Cu1 K1 O1 (space group #139) | GGA-PBEsol | ΔHf: -1.0 eV/atom
Ga2AlInO6 (space group R3), -2% biaxial strain in the (0001) plane | GGA-PBE | unit-cell edge length a: 5.040 Å | lattice parameter c: 13.85 Å | mass per unit volume: 6.167 g/cm³ | mean nearest-neighbour (NN) spacing: 1.933 Å | shortest Ga–neighbor distance in the first coordination shell: 1.930 Å | maximum first-shell bond length around gallium: 2.100 Å
As1 I1 Mg2 (space group #160) | PBE+D3(BJ) (remark: doubtful) | direction-averaged hole mass mh (harmonic mean): 0.344 m0
LuCu2InO4 (space group P-3m1) | HSE | calculated electronic band gap: 1.8 eV